Simulation summary

r²SCAN predicts that La3Rh2Cu4 (No. 12) has a heat of formation of -0.4 eV/atom. r²SCAN gives K4ReO4 (No. 12) a heat of formation of -1.6 eV/atom. r²SCAN gives NbGaSb (No. 129) a heat of formation of -0.3 eV/atom. r²SCAN gives La4Ru2Rh (No. 43) a heat of formation of -0.4 eV/atom. r²SCAN+rVV10 predicts that C11H18CdO10 (No. 2) has a heat of formation of -0.7 eV/atom. r²SCAN+rVV10 gives Mn2TaTe6 (C2/m) a heat of formation of -0.4 eV/atom. r²SCAN gives V4CrCo (No. 123) a heat of formation of -0.1 eV/atom. r²SCAN+rVV10 predicts that Hg3PI3 (No. 6) has a heat of formation of -0.2 eV/atom. r²SCAN gives BaSc2Pt2 (No. 139) a heat of formation of -1.0 eV/atom. r²SCAN gives WCo2Pt (No. 119) a heat of formation of -0.1 eV/atom. r²SCAN predicts that CsCmO2 (No. 194) has a heat of formation of -2.7 eV/atom. r²SCAN+rVV10 gives Ba5SrS6 (C2/m) a heat of formation of -2.4 eV/atom.